Simulation summary

* cubic Rh [Fm-3m, no. 225], freestanding 0.67 nm (110) film, 5 atomic layers thick, top surface covered by an ordered hydrogen overlayer at 9.8 atoms nm⁻²: DFT (r2SCAN) (remark: magnetic here, unlike the bulk, perhaps spuriously) relaxed interlayer spacing (layers 1 and 2 from the top) 1.229 Å, relaxed interlayer spacing (layers 2 and 3 from the top) 1.364 Å, relaxed interlayer spacing (layers 3 and 4 from the top) 1.412 Å